DFT results

| compound | system | functional | remark | result |
|---|---|---|---|---|
| SiO2(101) surface in the α-cristobalite phase with a silanol number of 4.9 OH/nm² (single silanols) | etch step (*O)3SiF + MeOH(g) → (*O)2SiF(OCH3) + *OH (MeOH breaking the Si-O back bond), supercell cross-section 1.63 nm² | r2SCAN+rVV10 | not checked against measurements | adsorption energy before reaction (negative if bound) -0.76 eV; reaction energy (from the separated reactants to the product) 0.34 eV; reaction energy (from the separated reactants to the product, at the best site found) -0.23 eV |
| Cl-terminated Si(100)-(2×1), one Cl per dimer atom | etch step (*Ge)(*Si)(*SiCl)SiCl + Cl2(g) → (*Ge)(*Si)SiCl2 + *SiCl2 (Cl2 breaking the Si-Si dimer bond; Ge in place of one of the site's Si neighbours), 1.18 nm^2 surface supercell | RPBE//r2SCAN+rVV10 | not checked against measurements | adsorption energy before reaction (negative if bound) 0.13 eV; reaction energy (from the separated reactants to the product) -0.01 eV |
| Ge(100)-(2×1), with one Br on each dimer atom | etch step (*Ge)2GeBr2 + HBr(g) → (*Ge)GeBr3 + *GeH (HBr breaking the Ge-Ge back bond; once the site has reacted with 1 Br2), 1.28 nm² cell | RPBE//r2SCAN+rVV10 | not checked against measurements; includes the strain of a crowded layer; one ligand starts as a bridge to another atom | adsorption energy before reaction (negative if bound) 0.02 eV; reaction energy (from the separated reactants to the product, at the best site found) 1.43 eV |
| GaN(0001), with three F for every four top Ga atoms | etch step *GaF + HF(g) → *GaF-F + H (on 1 N) (HF splitting its H-F bond), N site with initial N–Ga bond lengths of 1.95, 1.95, 1.95 and 1.97 Å, cell area 1.05 nm² | RPBE//r2SCAN+rVV10 | not checked against measurements; the polar slab has an unscreened field | adsorption energy before reaction (negative if bound) -0.44 eV; reaction energy (from the separated reactants to the product) 0.34 eV |
| amorphous HfO2 (6.7 F nm⁻²) | ligand transfer F* + AlCl2(CH3) → Cl* + AlFCl(CH3), which hands Cl to a top Hf atom (originally bonded to 5 F and 1 O), 1.19 nm^2 surface supercell | ωB97M-V//r2SCAN+rVV10 | not checked against measurements; one patch of a glass that a learned potential made; the surface is metastable, as it has a lower form | adsorption energy before reaction (negative if bound) -2.18 eV; reaction energy (from the separated reactants to the separated products) -0.01 eV; reaction energy (from the separated reactants to the adsorbed products, before desorption) -1.99 eV; desorption energy of the gaseous product 1.98 eV |
| H-terminated Si0.5Ge0.5(100)-(2×1) with one H per dimer atom | etch step (*Ge)(*Si)Si(OH)2 + H2O(g) → (*Si)Si(OH)3 + *GeH (H2O breaking the Si-Ge back bond; once the site has reacted with 1 H2O), at the Si that starts bonded to O at 1.64, O at 1.65, Si at 2.36 and Ge at 2.40 Å, whose 2.40 Å bond breaks, 1.22 nm² cell | r2SCAN+rVV10 | not checked against measurements; one random arrangement of the alloy | adsorption energy before reaction (negative if bound) -0.51 eV; reaction energy (from the separated reactants to the product) -0.69 eV |
| clean GaAs(001)-β2(2×4) | reaction H2S(g) → SH* + H* (dissociative adsorption; SH goes to the Ga atom and H to the As atom) at a threefold atom at the trench's edge and the dimer atom that it bears (bare Ga and bare As), 2.55 nm² cell | r2SCAN+rVV10 | not checked against measurements | adsorption energy before reaction (negative if bound) -0.78 eV; reaction energy (from the separated reactants to the product) -1.08 eV |
| H-covered silicon (001) surface with 2×1 periodicity, apart from the reaction site, containing one subsurface C atom just under the reaction site | reaction SiHCl3(g) → SiHCl2* + Cl* (dissociative adsorption) at the two atoms of one dimer (bare Si and bare Si), periodic surface cell, 2.36 nm² | r2SCAN+rVV10 | not checked against measurements | adsorption energy before reaction (negative if bound) -0.40 eV; reaction energy (from the separated reactants to the product) -2.61 eV |
| AlN(0001) with adsorbed H | reaction GaCH3(g) + H* → GaH(CH3)* (insertion in a surface bond) at a surface Al atom, H adatoms at 0.75 per surface atom, 1.00 nm² cell | ωB97M-V//r2SCAN+rVV10 | not checked against measurements | adsorption energy before reaction (negative if bound) -2.64 eV |
| (0001) face of beta-Si3N4 carrying 6.0 NH2 and 6.0 NH groups per square nanometer | etch step (*N)2(*NH)Si(SH) + H2O(g) → (*N)2Si(OH)(SH)···*NH2 (H2O adding across the Si-N back bond (to *NH)), supercell cross-section 1.50 nm² | RPBE//r2SCAN+rVV10 | not checked against measurements | adsorption energy before reaction (negative if bound) -0.12 eV; reaction energy (from the separated reactants to the product) 1.44 eV |
| fluorinated monoclinic ZrO2(-111), with 18.0 F per nm² | etch step HCl(g) → Cl (on 1 Zr) + H (on 1 O) (HCl splitting its H-Cl bond, starting over Zr and O), supercell cross-section 1.33 nm² | RPBE//r2SCAN+rVV10 | not checked against measurements; the surface is metastable, as it has a lower form | adsorption energy before reaction (negative if bound) 0.29 eV; reaction energy (from the separated reactants to the product) 1.72 eV |
| hydroxylated rutile SnO2(110) with 4.7 terminal OH and 4.7 bridging OH per nm² | reaction O-H* + InEt3 → O-InEt2* + C2H6 (first ligand exchange), periodic surface cell, 1.29 nm² | RPBE//r2SCAN+rVV10 | not checked against measurements; other bonds change too; sensitive to the slab's thickness | adsorption energy before reaction (negative if bound) 0.71 eV; reaction energy (from the separated reactants to the separated products) -1.08 eV; reaction energy (from the separated reactants to the adsorbed products, before desorption) -0.88 eV; desorption energy of the gaseous product -0.20 eV |
| adsorbate-free MgO(100) | reaction SiMe3(NMe2) → SiMe3* + NMe2* (dissociative adsorption), periodic surface cell, 1.41 nm² | RPBE//r2SCAN+rVV10 | not checked against measurements | adsorption energy before reaction (negative if bound) 0.57 eV; reaction energy (from the separated reactants to the product) 1.97 eV |
| (0001)-oriented α-Al2O3 with a hydroxylated surface, 15.3 bridge-bonded OH per nm² | reaction O-H* + SiH3(NSi2H6) → O-SiH3* + disilazane (first ligand exchange), periodic surface cell, 1.37 nm² | RPBE//r2SCAN+rVV10 | not checked against measurements | adsorption energy before reaction (negative if bound) 0.36 eV; reaction energy (from the separated reactants to the separated products) 0.02 eV; reaction energy (from the separated reactants to the separated products, at the best site found) -0.21 eV; reaction energy (from the separated reactants to the adsorbed products, before desorption) 0.06 eV; desorption energy of the gaseous product -0.04 eV |
| LiF(100) | ligand transfer F* + Al(CH3)3 → CH3* + AlF(CH3)2, which hands CH3 to a top Li atom (originally bonded to 5 F), 1.18 nm² cell | ωB97M-V//r2SCAN+rVV10 | not checked against measurements | adsorption energy before reaction (negative if bound) -1.15 eV |